Simulation summary

H2S adsorbed on Si(100)-(2×1), with one Br on each dimer atom, coverage 0.85 per nm², intact by r2SCAN+rVV10 (remark: not checked against measurements) -> adsorption energy (negative if bound) -0.20 eV
amorphous 1:3:2 indium-gallium-zinc oxide, O atom (bonded to 1 In and 2 Ga; 2.65 Å from the defect) at an O vacancy holding two H (charge 0; as two H on metals; the missing O was bonded to 2 Ga and 1 Zn; nearest metals Ga at 1.7 Å, Zn at 2.0 Å, Ga at 2.0 Å, Ga at 3.1 Å and In at 3.4 Å) by HSE06 on r2SCAN geometries (remark: such values missed their lab check; a learned potential made the glass) -> ¹⁷O quadrupole coupling constant (C_Q) 5.58 MHz
Ru in P63/mmc, O-O pair (interstitial O), 96-site supercell by RPBE on rescaled r2SCAN geometries (remark: not checked against measurements; the interaction reaches far, so further shells and periodic images may matter; only an order of magnitude, with no vibrational entropy) -> common logarithm of the equilibrium pair formation constant at 100 °C (pairs over the product of unbound solutes, each normalised per host atom, at infinite dilution) 5.6, common logarithm of the equilibrium pair formation constant at 400 °C (pairs over the product of unbound solutes, each normalised per host atom, at infinite dilution) 3.1
acac(ads) + NH3(ads) → Hacac(ads) + NH2(ads) on Pt(111), Hacac: acetylacetone (enol), acac: acetylacetonate by rev-vdW-DF2 (remark: not checked against measurements) -> ΔE_r (each adsorbed species calculated separately) 0.27 eV
bond scission of adsorbed CHC that gives C2* and H* on rhodium (211) by optB88-vdW//rev-vdW-DF2 (remark: the same calculation in rev-vdW-DF2 missed its lab check) -> E_TS − E_IS, with the adsorbed reactant as initial state 1.11 eV
Pd3Tl2Se2 in R-3m, r2SCAN structure by HSE06 -> ballistic-limit conductance per cross-sectional area, current crossing the (0001) plane 0.298 ×10¹⁵ S/m², ballistic-limit conductance per cross-sectional area, current crossing the (10-10) plane 0.317 ×10¹⁵ S/m², ballistic-limit conductance per cross-sectional area, current crossing the (11-20) plane 0.320 ×10¹⁵ S/m², ballistic-limit conductance per cross-sectional area, current crossing the (10-11) plane 0.302 ×10¹⁵ S/m²
gaseous SiCl2(NH3), name: amminedichlorosilicon by ωB97M-V//ωB97X-D3(BJ) -> E(cation, optimized) − E(cation, neutral geometry) -0.78 eV
w-aluminum nitride, O_N–V_N center, charge -2, atom: N with 4 Al at 1.83 to 1.91 Å, 3.2 Å from the defect by HSE06 ΔSCF on r2SCAN geometries (remark: such values missed their lab check) -> N 1s BE shift vs. pristine crystal -1.44 eV
dissociative attachment of a free electron to IrFCl3 (gas phase, products IrFCl2⁻ and Cl) by CCSD(T)//ωB97X-D3(BJ) (remark: not checked against measurements) -> thermochemical onset at 0 K -1.00 eV
dizirconium silicide in I4/mcm, O_i by r2SCAN (remark: not checked against measurements) -> relative formation energy of O (most stable site = 0) under extreme Zr-rich conditions, at which a native defect forms at no energy cost 0.00 eV, relative formation energy of O (most stable site = 0) under extreme Si-rich conditions, at which a native defect forms at no energy cost 0.00 eV, formation energy relative to the most stable O site, at the midpoint of the chemical potential range 0.00 eV
CH3NC(CH3)NCH2 adsorbed on the Al/Co termination of CoAl(110) by rev-vdW-DF2 -> zero-point energy change on adsorption (ΔZPE) 0.05 eV, total net Bader charge summed over the adsorbate atoms -1.44 e, ΔWF on adsorption, 0.91 nm² per adsorbate -0.97 eV, highest-frequency harmonic mode of the adsorbate 3033 cm-1
aqueous complex formation ([Ca(H2O)9]^2+ + C5H7O2^- = [Ca(C5H7O2)(H2O)5]^+ + 4 H2O), ligand, in any protonation state: acetylacetonate by LC-ωPBE-D3(BJ)/SMD//B3LYP-D4 with no outer waters (remark: the same calculation in ωB97M-V/SMD missed its lab check; the method's mean absolute error on like measurements is 8.8 log units) -> log10 of the association constant at 25 °C 15.2
gaseous ZrMe2 by ωB97M-V//PBE0-D3(BJ) (remark: spin-contaminated; a ground state's spin is unsure) -> singlet → triplet spin-state energy ΔE 0.9 kJ/mol
TiN(111), with a full layer of O in the places of the next N, and H on one O in three, reaction O-H* + MoO2Cl2 → O-MoOCl2(OH)*, 0.93 nm² cell, gas at 10 Pa by transition-state theory on r2SCAN+rVV10 (remark: this method missed its lab check on sticking probabilities; crowded by its periodic images; the adsorbed molecule is an ion; the product can fall back, so it assumes a further step that takes 1 s) -> log10 of the net rate per site in s⁻¹ at 150 °C, for this reaction in the absence of competing ones 2.4, log10 of the net rate per site in s⁻¹ at 250 °C, for this reaction in the absence of competing ones 0.6, log10 of the net rate per site in s⁻¹ at 350 °C, for this reaction in the absence of competing ones -1.6, log10 of the net rate per site in s⁻¹ at 450 °C, for this reaction in the absence of competing ones -3.3
[1-100]-tilt symmetric grain boundary on (11-25) in hcp-Os by r2SCAN -> smallest distance between two Os atoms 2.35 Å
bare TiN(100) versus amorphous Al2O3 with 7.2 OH per nm², initial uptake of bis(ethylbenzene)molybdenum after the inhibitor butanal (100 Pa; a full layer wherever it stays), precursor at 10 Pa by transition-state theory on r2SCAN+rVV10 (no better than guessing on published processes) (remark: this method missed its lab check on sticking probabilities; first steps on ideal surfaces, not a film's selectivity; one patch of a glass that a learned potential made; the slab has a lower form; this approach missed its lab check on selectivity; uptake on Al2O3 is rough; uptake on TiN(100) is rough) -> log10 of the uptake rate on TiN(100) over that on Al2O3 at 150 °C -43.8